GGA-PBEsol gives Zn3STeSe (space group Cc) (remark: doubtful) a ⟨ε∞⟩ of 7.665 and a mean long-wavelength refractive index of 2.769.

PET-OMat-S (machine-learned potential) gives orthorhombic Al2Co3Ge (space group Cmmm) a frequency of the lowest Γ-point optical mode (negative values denote imaginary frequencies) of 135.9 cm⁻¹.

r²SCAN gives monoclinic AlGaP2 (space group C2/m) (under an applied pressure of 0.5 GPa) (remark: without LO-TO splitting) a highest Γ-point phonon frequency of 472 cm⁻¹.

HSE predicts that monoclinic AgSbSe (space group C2/m) has a cell volume per atom of 26.9 Å^3/atom.

HSE gives trigonal WAlLuO6 (space group P312) a theoretical direct gap Eg,dir of 4.606 eV.

HSE03 predicts that hexagonal ZnAuNd2Si2 (space group P-6m2) (under an applied pressure of 2 GPa) (remark: doubtful: the run may have ended in a false, metastable or unconverged electronic or spin state) has a cell volume per atom of 22.4 Å^3/atom.

rSCAN gives tetragonal CdKCl2Br (space group P4/mmm) a theoretical energy gap of 2.09 eV.

DFT-LDA gives cubic Al4Sb3As (space group Pm-3m) (remark: doubtful: the cell and its end members may not have kept one structure) an AlAs–AlSb mixing energy (Fm-3m endmembers as reference) of 47.80 meV/atom.

SevenNet-l3i5 (machine-learned potential) gives tetragonal In2Ni4Ir2BC (space group I4/mmm) a formation enthalpy of -0.07 eV per atom.

TPSS gives rhombohedral GaIn2Y2N5 (space group R-3m) a theoretical direct gap Eg,dir of 1.327 eV.

evGW0@r²SCAN predicts that cubic YBa2AsO6 (space group Fm-3m) has a theoretical direct gap Eg,dir of 6.157 eV.

MACE-MPA-0 (machine-learned potential) predicts that Ga2O3 (space group Pbcn) (+1% biaxial strain in the (010) plane, other dimensions held) (remark: without LO-TO splitting) has a highest Γ-point phonon frequency of 658 cm⁻¹. As measured, unstrained Ga2O3 (β, C2/m) has a highest zone-centre phonon of 766.7 cm⁻¹ (298 K, Ag(10), highest Raman-active mode).